{"compound": "bare Rh(111)", "system": "Cl atom (bonded to 3 Rh of the surface; one of 2 alike) of reacted WOCl4 (split into Cl2OW (on Rh) and 2 × Cl (on Rh)), coverage 1.01 per nm²", "method": "RPBE ΔSCF on r²SCAN+rVV10 geometries", "remark": "its lab check passed, but had no case like this; other products may be lower", "binding energy of the Cl 2p3/2 photoemission line (zero at the Fermi level, calibrated using one measured line) [eV]": 198.65}
{"compound": "RuOF4* → RuF4* + O* on Ru(0001) precovered with 5.9 CH3/nm²", "system": "periodic surface cell of 1.02 square nanometres", "method": "harmonic transition-state theory on RPBE//rev-vdW-DF2", "remark": "any barrier to entering the layer is left out; may be too fast, as any rise to the separated fragments isn't counted", "log10 of the reactive sticking probability at 300 °C, assuming no blocking by the layer": 0.0}
{"compound": "InP (F-43m) at a substitutional Mn doping level of 6.1×10²⁰ cm⁻³ (In-site dopant fraction x = 3.12%)", "system": "periodic neutral dopants, r2SCAN+rVV10 lattice of the undoped material, dopant site symmetry -43m, SOC not included", "method": "r2SCAN", "remark": "not checked against measurements", "fraction of the conduction band edge state on manganese [%]": 0.4, "conduction band edge spin splitting (minority minus majority) [eV]": 0.012}
{"compound": "MFM capacitor at V = 0 (film: Pca21 Hf0.5Zr0.5O2 (001), both electrodes: TaN (111) with Ta termination)", "system": "8 cation planes thick, ordered alloy, rock-salt TaN strained to fit the film, abrupt single-domain model, polarization counted from cubic fluorite, with 1/2 O removed and 1/2 F added for each outermost cation at its top interface, polarized away from the top interface", "method": "TASK on r²SCAN+rVV10 geometries", "remark": "not checked against measurements; an electrode reconstructed in the reference capacitor", "top-interface CBO shift from the stoichiometric-interface value [eV]": 0.19}